First-principles data

Calculations on SrInAlGe2(11-20) [P3m1] (6.5 Å thick film) with HSE12s yield a CBM depth below vacuum of 3.91 eV.
Calculations on Te substituting for Se (site 1 of 6) in a sheet of WMo4S4Se6 (1 in 12) with r2SCAN (remark: doubtful) yield a CBM depth below vacuum of 4.27 eV.
Calculations on an isolated sheet of WMoSeTe3 [Pmn21] (1 monolayer) with rVV10 (remark: doubtful) yield a CBM depth below vacuum of 4.07 eV.
Calculations on an isolated sheet of HfZrSe2Te2 [Pm] (number of layers: 4) with MVS yield a CBM depth below vacuum of 5.12 eV.
With HSE06, we obtain for Th2N2S(11-20) [P-3m1] (12.0 Å thick film) a CBM depth below vacuum of 1.81 eV.
Calculations on BaCa2Br6(11-20) [P-31m] (14.7 Å thick film) with r2SCAN+D3(BJ)+SOC yield a CBM depth below vacuum of 2.21 eV.
With optPBE-vdW, we obtain for Mg2Nb2O7(010) [C2/m] (8.7 Å thick film) a CBM depth below vacuum of 3.41 eV.
Calculations on CdGa2HfO6(11-20) [P-3m1] (5.1 Å thick film) with r2SCAN+D3(BJ)-ATM yield a CBM depth below vacuum of 3.47 eV.
With r2SCAN, we obtain for CdZnS2(110) [Pmc21] (3.4 Å thick film) a CBM depth below vacuum of 3.30 eV.
Calculations on In4PAsSb2(11-20) [P3m1] (11.0 Å thick film) with PBEsol yield a CBM depth below vacuum of 4.07 eV.
Calculations on KTlI2(11-20) [R-3m] (12.3 Å thick film) with PBEsol yield a CBM depth below vacuum of 2.41 eV.
Calculations on the (111) surface of Rb2PdI6 [Fm-3m] (19.1 Å film) with BLYP yield a CBM depth below vacuum of 5.18 eV.
With HSE06, we obtain for the (11-20) surface of SrRhO6At [P312] (5.4 Å film) a CBM depth below vacuum of 3.95 eV.
Calculations on Zn6S5Se(100) [C2] (17.2 Å thick film) with HSE06 yield a CBM depth below vacuum of 3.39 eV.
With PBEsol, we obtain for BaSrNCl(11-20) [R3m] (15.7 Å thick film) a CBM depth below vacuum of 1.35 eV.
With HSEsol, we obtain for the (100) surface of BaMgBiH [P4/nmm] (9.4 Å film) a CBM depth below vacuum of 2.09 eV.
With MS2, we obtain for RbKNaSb(110) [F-43m] (5.8 Å thick film) a CBM depth below vacuum of 1.61 eV.
Calculations on SrCuAs(11-20) [P-6m2] (4.2 Å thick film) with r2SCAN yield a CBM depth below vacuum of 2.53 eV.
Calculations on the (001) surface of Ba2PbF6 [Immm] (6.4 Å film) with PBEsol+D3(BJ) yield a CBM depth below vacuum of 0.64 eV.
With PBEsol, we obtain for RbTlI2(10-10) [R-3m] (7.2 Å thick film) a CBM depth below vacuum of 1.96 eV.
With rev-vdW-DF2, we obtain for an isolated sheet of HfZrSSe3 [Cm] (1 monolayer) a CBM depth below vacuum of 5.36 eV.
With r2SCAN, we obtain for the (100) surface of Rb2HgGeSe4 [I-4] (15.5 Å film) a CBM depth below vacuum of 3.80 eV.
Calculations on SnS(001) [P4/nmm] (17.2 Å thick film) with HISS+SOC yield a CBM depth below vacuum of 3.35 eV. Experimentally, SnS (Pnma) has an electron affinity of 3.65 eV (single crystal, 300 K, XPS and IPES).
With r2SCAN, we obtain for the (001) surface of RhBiSe [P213] (9.4 Å film) a CBM depth below vacuum of 4.64 eV.
Calculations on the (010) surface of BaAu2GeTe4 [I222] (4.0 Å film) with optPBE-vdW yield a CBM depth below vacuum of 4.07 eV.
With PBEsol, we obtain for Cs2OsO2F4(010) [C2/m] (12.6 Å thick film) a CBM depth below vacuum of 4.00 eV.
With r2SCAN+rVV10, we obtain for a neutral vacant Se site (VSe) (site 2 of 2) in a sheet of Mo4S5Se2Te (36 atoms per supercell) (remark: doubtful) a CBM depth below vacuum of 4.40 eV.
With r2SCAN, we obtain for CaPtH4(100) [Immm] (9.6 Å thick film) a CBM depth below vacuum of 3.48 eV.
Calculations on CdZnTe2(110) [Pmc21] (7.7 Å thick film) with HSE06 yield a CBM depth below vacuum of 3.42 eV.
Calculations on Na2HgF4(001) [C2/m] (10.2 Å thick film) with vdW-DF3-opt2 yield a CBM depth below vacuum of 4.27 eV.
Calculations on the (001) surface of MgCuP [P4/nmm] (6.1 Å film) with HSE06 yield a CBM depth below vacuum of 2.56 eV.
Calculations on BaZnCl4(001) [Pbcn] (3.4 Å thick film) with PBEsol yield a CBM depth below vacuum of 2.63 eV.